| crystal | system | functional | remark | initial-state chemical shift of the Zn 1s binding energy from its mean in the defect-free film [eV] | initial-state ΔBE(Zn 1s) vs. the same atom without the defect [eV] |
|---|---|---|---|---|---|
| amorphous InGaZnO4 with a low mass density of 5.24 g cm⁻³ | Zn atom (bonded to 3 O; to 4 O without the defect; 2.62 Å from the defect) at an O vacancy holding two H (charge +2; as one H on metal and a hydroxyl; the missing O was bonded to 2 Ga and 2 Zn; nearest metals Ga at 1.8 Å, Ga at 1.9 Å, Zn at 2.6 Å, Zn at 3.4 Å and Zn at 3.6 Å) | r2SCAN | not checked against measurements; a learned potential made the glass; includes a lasting rearrangement of the glass; without the cell's charged background, about 0.2 eV higher per unit of positive charge; with the core hole its sign may differ | 1.03 | 0.35 |